Computed values

1. Sc3HfN4 (Cmmm, no. 65): r2SCAN+rVV10 optical transmission window width above the lowest-energy plasmon 0.85 eV, energy width of the hyperbolic regime 0.00 eV, CIELAB chroma 32, CIELAB L* 34, colour coordinate a* 0.00, CIELAB yellow-blue coordinate b* -32